First-principles data

With DFT-r2SCAN, we obtain for the (121) surface of Tm3Cu4Si4 [Immm] (remark: on (121), nearest to Cu and Si) an energy of NH3's fragments side by side in r2SCAN of -1.24 eV.
Calculations on a (20-1)-oriented surface of monoclinic Hf3Cu4Sn4 [C2/m] with DFT-r2SCAN (remark: on (20−1), nearest to Hf) yield an energy of NH3's fragments side by side in r2SCAN of -1.58 eV.
With DFT-r2SCAN, we obtain for a (121)-oriented surface of orthorhombic Tm3Cu4Ge4 [Immm] (remark: on (121), nearest to Cu and Ge) an energy of NH3's fragments side by side in r2SCAN of -0.93 eV.